crystal, symmetry, functional, paramagnetic Curie temperature θp [K]
GdHS, "P-6m2, #187", r²SCAN, -22
Mo3Mn, "Pm-3n, #223", r²SCAN, -739
Sr2InRuO6, "C2/m, #12", r²SCAN, -101
RbGd(SeO4)2, C2/m, r²SCAN, -0.43
BaSrIrO4, "I4mm, #107", r²SCAN, 342
BaAg2GaF8, P-1, r²SCAN, 256
Ba2MgFe2B2P4O18, "P-1, #2", r2SCAN+U, -4.3
C5H5ClCuN2O3, "C2/c, #15", r2SCAN+rVV10, -5.0